missing O atom with S added, near the boundary of amorphous SiO2 on amorphous InGaZnO4, 3.3 Å into the amorphous InGaZnO4 from interface 1 by TASK (remark: one site in one model; one charge is only metastable; the glass itself may hold the carrier; the passivant doesn't stay bonded at the defect; includes a wider rearrangement of the stack; an unsure charge correction; its depth differs with its charge; the same calculation in HSE06 missed its lab check) => thermodynamic charge-state transition energy (+4/+3) measured from the valence band top of amorphous InGaZnO4 3.34 eV
Zn_Hf near the a-HfO2/a-InGaZnO4 interface, 0.5 Å into the amorphous HfO2 from interface 2, at a site bonded to 8 O by DFT-r2SCAN (remark: one site in one model; the glass itself may hold the carrier; involves a charge at which the stack's own anions bond to each other; not converged with the cell's size; the same calculation in HSE06 missed its lab check) => thermodynamic charge-state transition energy (0/-2) measured from the valence band top of amorphous InGaZnO4 0.90 eV
missing O atom with S added, near the boundary of amorphous Al2O3 on amorphous InGaZnO4, 5.1 Å into the amorphous Al2O3 from interface 1 by TASK (remark: one site in one model; a metastable level in HSE06; the passivant doesn't stay bonded at the defect; the defect moves or rebonds away from this site; an unsure charge correction; the same calculation in HSE06 missed its lab check) => thermodynamic charge-state transition energy (+6/+5) measured from the valence band top of amorphous InGaZnO4 1.36 eV